DFT results

With r²SCAN, we obtain for cubic double perovskite Sr2AlNbO6 a bandgap pressure coefficient α_P of 10.3 meV/GPa, a theoretical ∂E_g/∂(ln V) of -1.91 eV, a theoretical derivative of the smallest direct gap with respect to ln V of -1.91 eV and a bulk modulus of elasticity of 185 GPa.